Simulation summary

We ran HSEsol on Ca$_\text{Bi}$ in BiLa$_2$O$_2$ in I4/mmm, tetragonal (1/5 substitution) and found that its density of states within about 0.4 eV of the Fermi level is 0.034 states/eV per atom. When Heusler AlCu$_2$Ti is calculated with LDA, the density of states within about 0.4 eV of the Fermi level is 0.474 states/eV per atom. When AgAl$_7$Pt$_5$Ru$_2$ in Cm, monoclinic is calculated with HSEsol (remark: doubtful: the cells may differ in a second way, such as a distortion that only some of them made, so their differences needn't come from the stated change), the density of states within about 0.4 eV of the Fermi level is 0.418 states/eV per atom. When HfP$_2$Ti$_3$ in I4mm, tetragonal is calculated with HSE06, the density of states within about 0.4 eV of the Fermi level is 0.419 states/eV per atom.